Simulation summary

Formula, System, Functional, Remark, Result
"elementary step CH3NH* → CH2NH* + H* on the Al/Cu-terminated η2-CuAl(001) surface, with cell axes ordered b < c < a", -, optB88-vdW//rev-vdW-DF2, not checked against measurements, reaction energy (each species adsorbed separately) 0.23 eV
dissociation of adsorbed CHN(CH)CH2CHN into adsorbed CHN(CH)CHCHN and H on the Co/Si-terminated CoSi2(110) surface, -, RPBE//rev-vdW-DF2, not checked against measurements, reaction energy (each species adsorbed separately) 0.02 eV
bond-breaking step NH3* → NH2* + hydrogen adatom on rhodium (211) with a preadsorbed CH2CHCH2 density of 2.8 nm⁻², slab area 1.07 × 10⁻¹⁴ cm² per cell, rev-vdW-DF2, not checked against measurements, reaction energy (each species adsorbed separately) -0.07 eV
decomposition of surface-bound SiHBr3 to surface-bound SiBr3 and H on Si-terminated ZrSi2(021) (c < a < b), -, optB88-vdW//rev-vdW-DF2, not checked against measurements, reaction energy (each species adsorbed separately) -1.27 eV
oxygen loss from adsorbed HCOOH (HCOOH* → CHOH* + O*) on the Ir(211) slab carrying 1.6 preadsorbed C5H4Me groups per nm², slab area 1.82 × 10⁻¹⁴ cm² per cell, r²SCAN+rVV10//rev-vdW-DF2, not checked against measurements, reaction energy (each species adsorbed separately) -0.72 eV
Zn(C2H5)2(a) → Zn(C2H5)(a) + C2H5(a) on the platinum (111) surface, -, RPBE//rev-vdW-DF2, this method puts whole depositions too far uphill, reaction energy (each species adsorbed separately) -1.36 eV
"surface step Zr(CH3C(CH2)CH3)Cl3* → ZrCl3* + CH3C(CH2)CH3* on ZrAl3(110) (D023 structure, Al-terminated)", -, r²SCAN+rVV10//rev-vdW-DF2, this method puts whole depositions too far uphill, reaction energy (each species adsorbed separately) 0.62 eV
amorphous SiBCN with 8% H (modelled as Si28B24N54C8H10), "reaction Si-C + CH3OH → Si-OCH3 + H-C of one molecule with one Si-C bond, at one 1.9 Å bond picked as typical, with the attacked Si bonded to 2 N and 2 C, and the leaving C to 2 B and 2 Si at angles of 95°, 115° and 130° to the bond", r²SCAN+rVV10, this method missed its lab check on reaction energies; the glass is a bond-switching model; other bonds change too; this glass's gap and easiest reactions may be those of defects; the attacked bond doesn't fully break, "reaction energy (from the free gas and the empty glass, negative if favourable) 2.43 eV"
the reaction Al(C2H5)2F* → Al(C2H5)2* + F* on Al/Ru-terminated RuAl(110), -, RPBE//rev-vdW-DF2, this method puts whole depositions too far uphill, reaction energy (each species adsorbed separately) 0.47 eV
SiH2SiH2* → 2SiH2* step on Si-terminated Mo3Si(110) + 4.4 Cl/nm², slab area 1.35 × 10⁻¹⁴ cm² per cell, rev-vdW-DF2, not checked against measurements, reaction energy (each species adsorbed separately) -0.41 eV
surface decomposition of MoBr2* to MoBr* + Br* on the Si termination of Mo5Si3(110), -, rev-vdW-DF2, this method puts whole depositions too far uphill, reaction energy (each species adsorbed separately) 0.49 eV
surface decomposition of C2H6* to C2H5* + H* on the Al termination of NiAl(100), -, optB88-vdW//rev-vdW-DF2, not checked against measurements, reaction energy (each species adsorbed separately) -0.69 eV